DFT results

Compound	Symmetry	Case	Functional	Remark	Result
bare copper(111)	-	reaction MeSH → CH3S* + H* (by C-H scission; MeSH = methanethiol), surface cell area 0.88 nm²	r2SCAN+rVV10	not checked against measurements	reaction energy (from the separated reactants to the adsorbed products) -0.23 eV
the gas-phase dissociative ionization e⁻ + TaOBr → TaBr + O⁺ + 2 e⁻	-	-	PBE0-D3(BJ)//ωB97X-D3(BJ)	not checked against measurements; a ground state's spin is unsure	thermochemical threshold energy at 0 K 21.86 eV
B- and P-doped silica glass with B:P:Si = 3:2:14 (simulated as Si28B6P4O75)	-	reaction B-O + HF → B-F + H-O of one molecule with one B-O bond, lowest among the bonds of this kind examined	PBE0-D3(BJ) on r2SCAN+rVV10 geometries	barely checked against measurements; the glass is a bond-switching model; probably about 0.2 eV too low, to judge by coupled cluster on molecules; the molecule may have easier ways to react; the attacked bond doesn't fully break	transition-state energy (relative to the free gas and the empty glass) 0.67 eV
Al	Fm-3m	free-standing 2.99 nm thick (100) film, 15 atomic layers, 300 K, current along [011], by projection on atomic spheres	r²SCAN	-	share of the ballistic conductance carried by surface states (over 75% of their weight within 5 Å of the surface) 0.0 %
F-covered Pt(111) (0.9 F atoms per nm² on the terrace)	-	etch step *PtF5 + *F → PtF6(g) (the Pt is an adatom, and takes F from the terrace), 1.07 nm² supercell	r2SCAN+rVV10	not checked against measurements; its electronic state is in doubt	reaction energy (to the adsorbed product in its lowest form found) 0.19 eV
180° domain wall on the (11-20) plane in wurtzite Al0.833Lu0.167N	-	armchair polarity-inversion boundary, single sample of random alloy occupancy over 240 sites	r2SCAN+rVV10	-	lattice constant a (of a single domain) 3.207 Å; lattice constant c (of a single domain) 5.049 Å
monolayer of HfS2 stacked on an identically oriented ZrS2 monolayer in the AbC AbC arrangement	-	stacking written from the bottom layer up, anion sites capitalized, lattice mismatch fully accommodated by strain	r2SCAN+rVV10	not checked against measurements	valence band maximum relative to the vacuum above (at Γ) -6.730 eV; share of the valence band maximum on layer 1 from the bottom 72 %; share of the valence band maximum on layer 2 from the bottom 28 %; conduction band minimum relative to the vacuum above (at M) -5.305 eV; share of the conduction band minimum on layer 1 from the bottom 96 %; share of the conduction band minimum on layer 2 from the bottom 4 %
free-standing (112) slab of tetragonal (P42/nmc) ZrO2 with 8 cation layers	-	both surfaces with 1 × (2 F in place of one O) per 37 Å² cell each, indexed to a 3.6 Å × 3.6 Å × 5.2 Å cell	HSE06 on r2SCAN+rVV10 geometries	not checked against measurements; it may have no barrier to the lower form; only metastable	surface energy (mean of both faces, relative to the crystal and free HF and H2O at 0 K) 0.22 J/m2; energy relative to the bulk monoclinic (P21/c) phase and free HF and H2O at 0 K 159.7 meV per cation; energy change from the bare film (per O replaced by 2 F, taking up HF and giving off H2O, negative if favorable) -3.184 eV; magnitude of the difference between its faces' vacuum levels 0.01 eV; change in ionisation energy from the bare film (from the bulk band edge, mean of both faces) 2.70 eV
GaN/SiO2 heterostructure formed on the polar surfaces of GaN	-	Ga atom (bonded to 1 H at 1.82 Å and 4 N at 1.97 to 2.02 Å; bonded to the added H; 5.8 Å into the GaN from the interface at the Ga face (0001) of GaN) at interstitial H (charge -1; 5.2 Å into the GaN from the interface at the Ga face (0001) of GaN) in a stack	HSE06 ΔSCF	atoms' shifts narrowly missed their lab check; one small model of the interface	core-level Ga 2p binding-energy shift (relative to the same atom without the defect) -0.70 eV
single W adatom at a triangular-microfacet step edge (B step) on the (111) face of Rh	-	-	transition-state theory on PBEsol	the same calculation in r2SCAN+rVV10 missed its lab check on barriers; the adatom is metastable, as it's lower once it enters or rearranges the surface	rate per path of descending the step by a hop (25 °C) 0.00026 s⁻¹; rate per path of descending the step by a hop (100 °C) 0.44 s⁻¹; rate per path of descending the step by a hop (250 °C) 2100 s⁻¹; rate per path of descending the step by a hop (400 °C) 230000 s⁻¹
amorphous In-Zn oxide (In:Zn = 1:3)	-	Zn atom (neighbours O at 1.84, 1.89 and 1.97 Å; nearest metal Zn at 2.80 Å; 2.35 Å from the defect) at an O vacancy (charge +2; the missing O was bonded to 2 In and 1 Zn; nearest metals In at 2.3 Å, Zn at 2.3 Å, In at 2.7 Å, Zn at 2.8 Å and Zn at 2.9 Å)	LAK on r2SCAN geometries	such values missed their lab check; a learned potential made the glass	quadrupole coupling C_Q of ⁶⁷Zn 53.9 MHz; field-gradient asymmetry η 0.44
NiAl	Pm-3m, #221	vacancy-mediated Mn diffusion, Ni-site substitutional–vacancy pair, vacancy also on the Ni site	RPBE on r2SCAN geometries	not checked against measurements; an upper bound; activation energies built on it missed their lab check	migration barrier (in all three dimensions) 2.44 eV; top of the highest hop in which the guest moves (above the lowest guest-vacancy pair) 1.88 eV